IrB (P-6m2): theory against experiment

Lattice constant c. Calculations give 2.7 Å with DFT-r2SCAN and 2.696 Å with DFT-PBEsol. In the lab it is 2.823 Å (WC type).

Lattice constant a. Calculations give 3.033 Å with DFT-r2SCAN and 3.018 Å with DFT-PBEsol. Measurements give 2.815 Å (WC type).